DFT results

Formula & Space group & measured & Theory & Result \\
\hline
Hf4AsN4Te & P2/c & - & r²SCAN & mass density 10.26 g cm⁻³; cohesive energy 6.56 eV per atom; electronic density of states at the Fermi level N(E$_F$) 0.12 per eV per atom \\
O$_7$Ti$_6$ & P4$_3$2$_1$2 & - & r²SCAN & mass density 4.55 g cm⁻³; cohesive energy 6.50 eV per atom \\
CaCu$_6$La$_2$ & P6/mmm & - & r²SCAN & mass density 6.36 g cm⁻³; signed distance to the hull of all other phases (positive above) 19 meV/atom; cohesive energy 3.85 eV per atom; electronic density of states at the Fermi level N(E$_F$) 0.60 per eV per atom \\
BBeCo & Pnma & - & r²SCAN & mass density 5.88 g cm⁻³; signed distance to the hull of all other phases (positive above) 34 meV/atom; cohesive energy 5.13 eV per atom; electronic density of states at the Fermi level N(E$_F$) 0.31 per eV per atom \\
Na2Ta3Ru8In2Sn5 & P4/mmm & - & r²SCAN+rVV10 & mass density 10.35 g cm⁻³; signed distance to the hull of all other phases (positive above) 3 meV/atom; cohesive energy 5.51 eV per atom; electronic density of states at the Fermi level N(E$_F$) 0.21 per eV per atom \\
CsCu$_2$Sb & C2/m & - & r²SCAN+rVV10 & mass density 5.37 g cm⁻³; signed distance to the hull of all other phases (positive above) 163 meV/atom; cohesive energy 3.10 eV per atom; electronic density of states at the Fermi level N(E$_F$) 0.22 per eV per atom \\
BeNi$_3$Si$_2$ & P$\bar{3}$m1 & - & PBEsol & mass density 6.57 g cm⁻³; signed distance to the hull of all other phases (positive above) 43 meV/atom; electronic density of states at the Fermi level N(E$_F$) 0.30 per eV per atom \\
B$_2$C$_2$Lu & P4/mbm & - & r²SCAN & mass density 7.57 g cm⁻³; signed distance to the hull of all other phases (positive above) 30 meV/atom; cohesive energy 6.87 eV per atom; electronic density of states at the Fermi level N(E$_F$) 0.15 per eV per atom \\
Br$_{40}$C$_8$Ca$_3$Pr$_{22}$ & P$\bar{1}$ & - & r²SCAN+rVV10 & mass density 4.95 g cm⁻³; signed distance to the hull of all other phases (positive above) 40 meV/atom \\
AgBa$_2$GaO$_4$ & P4/mmm & - & r²SCAN & mass density 6.51 g cm⁻³; signed distance to the hull of all other phases (positive above) 66 meV/atom; cohesive energy 4.77 eV per atom \\
CuF$_8$Nb & P2$_1$/c & - & r²SCAN+rVV10 & mass density 3.82 g cm⁻³; signed distance to the hull of all other phases (positive above) 26 meV/atom; cohesive energy 4.47 eV per atom \\
CoCu$_4$In$_3$Te$_8$ & P$\bar{4}$ & - & revTPSS & mass density 6.10 g cm⁻³; electronic density of states at the Fermi level N(E$_F$) 0.21 per eV per atom \\
C$_3$TiV$_2$ & C2/m & - & r²SCAN & mass density 5.55 g cm⁻³; signed distance to the hull of all other phases (positive above) 44 meV/atom; cohesive energy 6.83 eV per atom; electronic density of states at the Fermi level N(E$_F$) 0.46 per eV per atom \\
nickel monoaluminide & Cmcm & NiAl (Pm-3m): density = 5.86 g/cm³ & r²SCAN & mass density 5.84 g cm⁻³; signed distance to the hull of all other phases (positive above) 188 meV/atom; cohesive energy 4.61 eV per atom; electronic density of states at the Fermi level N(E$_F$) 0.42 per eV per atom \\
AlPd$_3$Se$_4$Ta & P$\bar{4}$3m & - & r²SCAN & mass density 7.32 g cm⁻³; signed distance to the hull of all other phases (positive above) 430 meV/atom; cohesive energy 4.11 eV per atom \\
Ag$_2$Al$_6$AsP$_3$S$_4$ & P2/m & - & r²SCAN & mass density 3.27 g cm⁻³; signed distance to the hull of all other phases (positive above) 36 meV/atom; cohesive energy 4.05 eV per atom \\
N$_{12}$Na$_2$Ti$_9$ & C2/m & - & r²SCAN & mass density 4.29 g cm⁻³; signed distance to the hull of all other phases (positive above) 44 meV/atom; cohesive energy 6.03 eV per atom; electronic density of states at the Fermi level N(E$_F$) 0.25 per eV per atom \\
AcCo$_2$Si$_2$ & P4/nmm & - & r²SCAN & mass density 7.80 g cm⁻³; signed distance to the hull of all other phases (positive above) 143 meV/atom; cohesive energy 4.90 eV per atom; electronic density of states at the Fermi level N(E$_F$) 0.79 per eV per atom \\
BPS4 & I-4 & BPS4 (α, orthorhombic, I222): density = 2.12 g/cm³ (calculated from measured lattice parameters, X-ray) & r²SCAN+rVV10 & mass density 2.52 g cm⁻³; signed distance to the hull of all other phases (positive above) -18 meV/atom; cohesive energy 4.04 eV per atom \\
Lu$_6$O$_{12}$W & R$\bar{3}$ & - & r²SCAN & mass density 9.76 g cm⁻³; signed distance to the hull of all other phases (positive above) -10 meV/atom; cohesive energy 7.18 eV per atom \\
B$_4$Ti & C2/m & - & r²SCAN & mass density 3.85 g cm⁻³; cohesive energy 6.41 eV per atom; electronic density of states at the Fermi level N(E$_F$) 0.14 per eV per atom \\
BGa$_2$Pd$_6$ & Fm$\bar{3}$m & - & PBEsol & mass density 10.47 g cm⁻³; signed distance to the hull of all other phases (positive above) 58 meV/atom; electronic density of states at the Fermi level N(E$_F$) 0.41 per eV per atom \\
AlMnNi$_2$ & Fm$\bar{3}$m & - & r²SCAN & mass density 6.91 g cm⁻³; signed distance to the hull of all other phases (positive above) -14 meV/atom; cohesive energy 4.53 eV per atom; electronic density of states at the Fermi level N(E$_F$) 0.77 per eV per atom \\
Ag$_2$Al$_2$PbS$_8$Sn$_3$ & P2$_1$/c & - & r²SCAN+rVV10 & mass density 4.85 g cm⁻³; signed distance to the hull of all other phases (positive above) 30 meV/atom; cohesive energy 3.95 eV per atom \\